Computed values

orthorhombic LaYO3 (Pnma) by PBEsol → average electron effective mass 2.02 m0